Simulation summary

## orthorhombic intermetallic CaPd5In2 (space group Immm)
r2SCAN results
field gradient Vzz (Ca): 2.17 ×10²¹ V/m²
field gradient's asymmetry (Ca): 0.54
quadrupole coupling size (Ca): 2.14 MHz
highest NQR line (Ca): 0.444 MHz
field gradient Vzz (In): -15.1 ×10²¹ V/m²
field gradient's asymmetry (In): 0.04

## trigonal hafnium niobium tin carbide Hf3NbSn2C2 (space group P3m1)
r2SCAN results
field gradient Vzz (Nb): 0.69 ×10²¹ V/m²
field gradient's asymmetry (Nb): 0.00
quadrupole coupling size (Nb): 5.36 MHz
highest NQR line (Nb): 0.893 MHz

## monoclinic C13H14BrNO4 (space group C2)
r²SCAN+rVV10 results
field gradient Vzz (N): -3.18 ×10²¹ V/m²
field gradient's asymmetry (N): 0.13
quadrupole coupling size (N): 1.57 MHz
highest NQR line (N): 1.23 MHz
field gradient Vzz (Br): 73.8 ×10²¹ V/m²
field gradient's asymmetry (Br): 0.07

## orthorhombic intermetallic Y12Ni5In (space group Immm)
r2SCAN results
field gradient Vzz (In): 2.97 ×10²¹ V/m²
field gradient's asymmetry (In): 0.57
quadrupole coupling size (In): 55.4 MHz
highest NQR line (In): 8.98 MHz

## monoclinic thallium iron chloride TlFe2Cl8 (space group C2/m)
r²SCAN+U+rVV10 results
field gradient Vzz (Tl): 8.19 ×10²¹ V/m²
field gradient's asymmetry (Tl): 0.86
field gradient Vzz (Fe): -4.89 ×10²¹ V/m²
field gradient's asymmetry (Fe): 0.19

## trigonal rubidium sodium plutonium fluoride Rb3Na2PuF9 (space group P-3m1)
r²SCAN+U results
field gradient Vzz (Na): -0.042 ×10²¹ V/m²
field gradient's asymmetry (Na): 0.00
quadrupole coupling size (Na): 0.106 MHz
highest NQR line (Na): 0.053 MHz

## orthorhombic TiO(SO4)·H2O (space group P2_12_12_1)
r2SCAN results
field gradient Vzz (Ti): 4.34 ×10²¹ V/m²
field gradient's asymmetry (Ti): 0.60
quadrupole coupling size (Ti): 25.9 MHz
highest NQR line (Ti): 5.34 MHz
field gradient Vzz (S): -2.60 ×10²¹ V/m²
field gradient's asymmetry (S): 0.52

## trigonal KFeIO6 (space group P312)
r2SCAN results
field gradient Vzz (I): -5.10 ×10²¹ V/m²
field gradient's asymmetry (I): 0.93
quadrupole coupling size (I): 84.8 MHz
highest NQR line (I): 22.7 MHz
field gradient Vzz (O): 12.8 ×10²¹ V/m²
field gradient's asymmetry (O): 0.39

## orthorhombic KGaCl4 (potassium tetrachlorogallate) (space group Pnma)
r²SCAN+rVV10 results
field gradient Vzz (K): -1.31 ×10²¹ V/m²
field gradient's asymmetry (K): 0.23
quadrupole coupling size (K): 1.91 MHz
highest NQR line (K): 0.964 MHz
field gradient Vzz (Ga): -0.69 ×10²¹ V/m²
field gradient's asymmetry (Ga): 0.02

## orthorhombic intermetallic Mg3GaAl (space group Immm)
r2SCAN results
field gradient Vzz (Ga): 6.50 ×10²¹ V/m²
field gradient's asymmetry (Ga): 0.63
quadrupole coupling size (Ga): 26.9 MHz
highest NQR line (Ga): 14.3 MHz
field gradient Vzz (Al): 1.05 ×10²¹ V/m²
field gradient's asymmetry (Al): 0.36

## ErCrO4 (space group I4122)
r²SCAN+U results
field gradient Vzz (Cr): 10.7 ×10²¹ V/m²
field gradient's asymmetry (Cr): 0.36
quadrupole coupling size (Cr): 38.8 MHz
highest NQR line (Cr): 19.8 MHz
field gradient Vzz (O): -4.20 ×10²¹ V/m²
field gradient's asymmetry (O): 0.99

## trigonal Nb3TeCl7 (space group P-3m1)
r²SCAN+rVV10 results
field gradient Vzz (Nb): -8.21 ×10²¹ V/m²
field gradient's asymmetry (Nb): 0.17
quadrupole coupling size (Nb): 63.5 MHz
highest NQR line (Nb): 10.6 MHz
field gradient Vzz (Te): -0.70 ×10²¹ V/m²
field gradient's asymmetry (Te): 0.00